When a nanosheet of Ga₄SSe₃ is calculated with PET-MAD-S 1.6 (machine-learned potential), the enthalpy of formation is -0.7 eV/atom.
We ran DFT-PBE on BiMg₁₄Si in Amm2 (ε_biax = +0.75% in the (001) plane) and found that its density of electronic states g(E) within roughly 0.4 eV on either side of the Fermi level is 0.428 states/eV per atom, its E_strain is 0.517 meV/atom and its direction-averaged in-plane stress σ_ip (positive for tension) is 0.546 GPa.
When half-Heusler MgAuSn in F-43m is calculated with DFT-PBE, the enthalpy of formation is -0.5 eV/atom.
We ran DFT-PBEsol on Pb₂ZrTiO₆ (lead zirconate titanate 50/50) in Amm2 and found that its mean atomic volume is 13 Å³ per atom.